Calculated properties

thermal ALD of CoSi2 on Si-terminated CoSi2(111) from CoH(PF3)4, then Si2H6, doses: 10 Pa for 2 s then 100 Pa for 10 s, with 5 s purges
functional: a mean-field microkinetic model on rev-vdW-DF2 (worse than guessing on published processes)
remark: this model missed its lab check; growth from the precursor alone may be false; no growth of CoSi2; that may be false, as this functional puts deposition too far uphill
net areal density of Co atoms added per cycle at 400 °C: 0.065 atoms/nm²
net areal density of Si atoms added per cycle at 400 °C: 0.13 atoms/nm²